Simulation summary

* BaTaS3 (P63/mmc): r2SCAN+rVV10 volumetric mass density 5.93 g/cm3, decomposition energy (negative if stable) 4 meV atom⁻¹, cohesive energy per atom 5.74 eV atom⁻¹, N(EF) 0.22 per eV per atom [lab value: density = 5.8 g/cm³ (hexagonal, BaVS3 type)]
* ordered Hg₀.₅Cd₀.₅Se (P-42₁m, No. 113): r2SCAN+rVV10 volumetric mass density 7.01 g/cm3, decomposition energy (negative if stable) 16 meV atom⁻¹, cohesive energy per atom 2.34 eV atom⁻¹
* copper gallium sulfide (Cu₂GaS₃) (Cc, No. 9): r2SCAN volumetric mass density 4.46 g/cm3, decomposition energy (negative if stable) -4 meV atom⁻¹, cohesive energy per atom 3.83 eV atom⁻¹, N(EF) 0.50 per eV per atom
* intermetallic ErHg₂Pb (P4/mmm, No. 123): r2SCAN+rVV10 volumetric mass density 13.44 g/cm3, decomposition energy (negative if stable) -3 meV atom⁻¹, N(EF) 0.38 per eV per atom